DFT results

Crystal, System, Theory, Remark, QCC C_Q for In-115 [MHz]
InGaZnO4 in a low-density amorphous state at 4.75 g/cm³, "In atom (bonded to 4 O; 3.74 Å from the defect) at an O vacancy holding one H (charge -1; as H on metal; the missing O was bonded to 1 Ga and 3 Zn; nearest metals Ga at 1.7 Å, Zn at 1.8 Å, Zn at 2.1 Å, Ga at 3.7 Å and In at 3.7 Å)", HSE06 on r²SCAN geometries, "such values missed their lab check, which had only other elements; a learned potential made the glass; it may ionize in a larger cell; metals trap two of the electrons, and in HSE06 such forms are almost never as stable as charge +1", -193